First-principles data

formula; symmetry; system; functional; remark; result
Y2Pt3AuAl4; P-4m2; 197Au Mössbauer spectrum; r2SCAN; -; "gold quadrupole splitting Δ 0.30 mm/s; V_zz(Au) 2.86 ×10²¹ V/m²; EFG asymmetry (Au) 0.00"
La2O2Te; No. 139; on the r2SCAN structure; G0W0 and the Bethe-Salpeter equation, for the lowest exciton, which may be dark or indirect; estimated for the indirect exciton, with the direct one at 3.25 eV; theoretical opt. band gap 2.96 eV
Ba7PtAg4; No. 8; -; r2SCAN; -; "V_zz(Pt) 3.72 ×10²¹ V/m²; EFG asymmetry (Pt) 0.51"
cubic perovskite SrNiO3; -; -; r²SCAN+U; -; width of the largest phonon bandgap 87 1/cm
SnSb3(PO4)4; No. 6; -; r2SCAN; -; E_form -2.0 eV atom⁻¹
BaLa2Pt; No. 160; -; r2SCAN; -; "PDOS(E_F) of barium 5d orbitals per eV per atom of Ba 0.93; PDOS(E_F) of lanthanum 5d orbitals per eV per atom of La 0.84; PDOS(E_F) of lanthanum 4f orbitals per eV per atom of La 0.075; PDOS(E_F) of platinum 5d orbitals per eV per atom of Pt 0.049"
RbYO2; No. 166; native rubidium interstitial, in the growth that favours it most; r²SCAN with HSE06 band edges; further charges may be stable; energy of formation for net charge +1 with the electron chemical potential at the VBM 0.92 eV
Pd2AuSn2; No. 156; -; r2SCAN; -; "V_zz(Au) -16.2 ×10²¹ V/m²; EFG asymmetry (Au) 0.00; Au quadrupolar coupling magnitude 214 MHz; highest NQR transition frequency for Au 107 MHz"
Ta2WFe; No. 123; -; r²SCAN + spin-orbit coupling; -; "μ_orb of Ta (spins ∥ c) 0.001 μB; μ_orb of W (spins ∥ c) 0.006 μB; orbital moment of Ta for a-axis magnetisation -0.034 μB; orbital moment of W for a-axis magnetisation 0.000 μB"
Sc2WO6; No. 136; manganese incorporated on the scandium sublattice, in the growth that favours it most; r²SCAN with HSE06 band edges; further charges may be stable; ΔH_f (E_F = E_VBM + E_g/2) 0.39 eV
Ba2ZnMoO6; No. 225; molybdenum monovacancy, in the growth that favours it most; r²SCAN with HSE06 band edges; -; energy of formation for net charge +2 with the electron chemical potential at the VBM 2.82 eV
K3Y(BO3)2; No. 58; at 300 K; r2SCAN; -; "intragranular κ_lat along the a axis (grain size 100 nm) 0.95 W/mK; lattice thermal conductivity along the c axis within a single 100 nm grain 1.3 W/mK"
Ru2OBr8; No. 12; -; r²SCAN+rVV10 shifted to the HSE06 gap; -; direct absorption coefficient at 589 nm 28 per μm
TiVMn2; No. 225; -; r2SCAN; -; K_0 58 GPa
PtIn4; P4/mmm; -; r2SCAN; -; "V_zz(Pt) 4.92 ×10²¹ V/m²; EFG asymmetry (Pt) 0.00"
Fe5Co6Ir; Cmmm; -; r2SCAN; -; "V_zz(Ir) 2.70 ×10²¹ V/m²; EFG asymmetry (Ir) 0.16; Ir quadrupolar coupling magnitude 53.3 MHz; highest NQR transition frequency for Ir 26.7 MHz"